Within r²SCAN, Ag_i in monoclinic HfO2 (overall spin moment 0 μB when the defect charge is +3, 1 μB when it is +2) (remark: the host also self-traps holes; such barriers missed their lab check, and real ones can be far lower) is found to have a classical barrier for hole capture at charge state +2 (configuration-coordinate diagram) of 0.04 eV and a Marcus barrier height for hole trapping at the defect with charge +2 of 0.04 eV.